[r2SCAN+rVV10] hydroxylated (101) face of α-cristobalite SiO2 with 4.9 OH nm⁻² present as single silanols, loss peak (mostly the O-H stretch of hydrogen-bonded OH bonded to Si; the higher in wavenumber of 2 such) in the infrared difference spectrum (after less before, reacting groups only, field normal to the surface, 20 cm-1 line width) of the step B-O-H* + HfCl4 → B-O-HfCl3* + HCl (earlier: BCl3 binds at O-H and loses Cl as HCl, then H2O replaces the grafted group's Cl with OH, releasing HCl (twice)), supercell cross-section 1.6 nm² (remark: not checked against measurements; the product may have lower forms): loss of infrared intensity per cell, expressed as that of a single line of equal height = 32 km/mol
[r2SCAN+rVV10] uncovered (111) face of iridium, loss peak (mostly the umbrella of CH3 bonded to N) in the infrared difference spectrum (after less before, reacting groups only, field normal to the surface, 20 cm-1 line width) of the step NMe2* + H* → HNMe2 (earlier: HNMe2 dissociates at a bond to H), supercell cross-section 1.0 nm² (remark: not checked against measurements; the product may have lower forms): loss of infrared intensity per cell, expressed as that of a single line of equal height = 1.7 km/mol